First-principles data

Formula & System & Functional & Remark & Result \\
\hline
a single In adatom on Ta(110) & unreacted with the surface & r²SCAN+rVV10 & this method missed its lab check & E$_{bind}$ vs. free atom (> 0 if bound) 3.17 eV \\
amorphous InGaZnO$_4$ cooled from the melt at 270 K/ps & O atom (bonded to 2 In and 1 Ga; 3.85 Å from the defect) at interstitial H (charge -1; as H on metal; nearest metals Zn at 1.7 Å, In at 1.8 Å, Ga at 3.0 Å, Zn at 3.0 Å and Ga at 3.5 Å) & r²SCAN & such values missed their lab check; a learned potential made the glass; usually not the lowest form at this charge & ¹⁷O QCC (C_Q) 5.47 MHz; η (EFG) 0.29 \\
amorphous SiO2 with 4.1 OH per nm² & reaction OH* + EtSH → SEt* + H2O (EtSH = ethanethiol), 1.45 nm² cell, gas at 10 Pa & transition-state theory on optB88-vdW//r²SCAN+rVV10 & r2SCAN+rVV10 missed its lab check on sticking probabilities; one patch of a glass that a learned potential made; the slab has a lower form & Arrhenius E$_a$ of the reaction from the adsorbed state at 250 °C 1.80 eV; log10 k$_{fwd}$ (k$_{fwd}$ in s⁻¹, adsorbed reactant) at 250 °C -5.9; log10 of the reverse rate constant in s⁻¹ at 250 °C 6.8; log10 of the reaction probability at 250 °C -13.8 \\
disordered RuO$_2$ adlayer on Ru(0001) with surface OH coverage of 3.8 per nm² (model of native RuOx on Ru) & reaction O-H* + MoOF4 → O-MoOF3* + HF, A = 1.57 nm² per cell & rev-vdW-DF2//r²SCAN+rVV10 & not checked against measurements; its electronic state is in doubt; one patch of a glass that a learned potential made & adsorbed-product state energy with respect to the isolated reactants -0.88 eV; reaction energy to the fully separated products, referenced to the separated reactants -0.51 eV; reaction energy including product desorption, relative to the separated reactants, with the surface annealed -0.76 eV; desorption energy of the gaseous by-product 0.37 eV \\
otherwise hydrogen-terminated 4H-SiC(000$\bar{1}$) surface with steps one bilayer high & reaction SiH2(g) + CH3* → CH2(SiH3)* (insertion in a surface bond) at a surface Si atom at a step's edge, H on an adjacent Si, 2.62 nm² surface cell & HSE06-D3(BJ)//r²SCAN+rVV10 & not checked against measurements; a structure isn't fully relaxed & ΔE$_{TS}$ with reactants at infinite separation as reference 0.41 eV \\
δ-NbH$_2$ & DFT-r2SCAN optimised crystal structure & GGA-PBEsol & - & ρ₀λ product (constant mean free path approximation) 8.20 ×10⁻¹⁶ Ω m² \\
amorphous In-Ga-Zn oxide (In:Ga:Zn = 2:1:1) & In atom (with a share of the trapped electrons; neighbours O at 2.15, 2.20 and 2.36 Å; nearest metal Ga at 2.71 Å; 1.49 Å from the defect) at an O vacancy (charge 0; the missing O was bonded to 1 In and 2 Ga; nearest metals In at 1.5 Å, Ga at 1.7 Å, Ga at 2.8 Å, Zn at 3.2 Å and Zn at 3.3 Å) & HSE06 on r²SCAN geometries & such values missed their lab check, which had only other elements; a learned potential made the glass & QCC C_Q for In-115 -433 MHz; η (EFG) 0.37 \\
gas-phase ion-pair formation e⁻ + GaCl(NEt2) → Ga(NEt2)⁺ + Cl⁻ + e⁻ & - & PBE0-D3(BJ)//ωB97X-D3(BJ) & not checked against measurements & thermochemical threshold at 0 K 6.13 eV \\
monoclinic-phase HfO$_2$($\bar{1}$11) with no adsorbates & reaction Hf(NEtMe)4 → Hf(NEtMe)3* + NEtMe* (dissociative adsorption), A = 1.31 nm² per surface cell & rev-vdW-DF2//r²SCAN+rVV10 & r2SCAN+rVV10 missed its lab check on barriers; a higher saddle may lie on the way; a lower path may exist; crowded by its periodic images; the saddle covers only a later part of the step & ΔE$_{TS}$ with reactants at infinite separation as reference -2.20 eV; reverse barrier height E$_b$,rev 0.51 eV \\
the reaction Ni(CH2CHCH2)2* → Ni(CH2CHCH2)* + CH2CHCH2* on Ni-terminated δ-Ni2Si(100) (axes b < a < c) & - & RPBE//rev-vdW-DF2 & - & E$_a$ from the adsorbed reactant 0.13 eV; transition-state level on the energy profile, with the gas-phase reactant as zero -1.05 eV \\
self-supporting (101)-cut sheet of tetragonal anatase (I41/amd) TiO$_2$ made up of 6 layers of cations & 2×1 surface cell, no adsorbates & r²SCAN on r²SCAN+rVV10 geometries & not checked against measurements & surface energy (mean of both faces) 0.68 J m-2; abs. face-to-face vacuum-level offset 0.01 eV \\
amorphous indium gallium zinc oxide (In:Ga:Zn = 2:3:1 in atomic ratio) with interstitial hydrogen & structure 7, 174 atoms per cell & HSE06 (relaxed in HSE06) + transition-state theory with r²SCAN prefactors & a learned potential made the glass; the activation energy is too high, to judge by measurements & log₁₀ D$_q$ (cm² s⁻¹), q = +1, at 100 °C -20.0; log₁₀ D$_q$ (cm² s⁻¹), q = +1, at 200 °C -16.1; log₁₀ D$_q$ (cm² s⁻¹), q = +1, at 300 °C -13.6; log₁₀ D$_q$ (cm² s⁻¹), q = +1, at 400 °C -11.8 \\